m-zirconia, Mg atom occupying a Zr lattice site adjacent to an O monovacancy (Mg_{Zr}–V_{O}), charge +1, spin 1/2, on the O site with 3 Zr at a mean 2.09 Å, about C1 symmetry, nucleus: Zr with 7 O at 2.05 to 2.31 Å, 2.31 Å from the atom with the most spin by PBEsol on HSE06 geometries (remark: this charge is never the stable one; the isotropic part lacks core polarization) -> ⁹¹Zr dipolar hyperfine term T (A∥ = a_iso + 2T) -0.55 MHz